Compound	Space group	Functional	Remark	E_mix (ref. Ca2Ta2O7 and Sn2Ta2O7, both Fd-3m) [meV/atom]
rhombohedral Ta4Sn3CaO14	R-3m, no. 166	PBE0	doubtful: it includes the strain energy of another functional's geometry	-3.576
Ca3SnTa4O14	R-3m	LDA	doubtful: it includes the strain energy of another functional's geometry	-4.654